Computed values

a shorted metal-ferroelectric-metal structure of Pca2_1 HfO₂(001) with Mo(110) as top and bottom electrodes (8 cation planes thick, bcc Mo strained to fit the film, abrupt single-domain model, polarization counted from cubic fluorite, with 1 O added for each outermost cation at its top interface, polarized toward the top interface, planes counted from the interface that the polarization points away from) was studied in r2SCAN+rVV10 (remark: not checked against measurements), where its out-of-plane polar cation-anion offset in cation plane 8 equals 0.27 Å.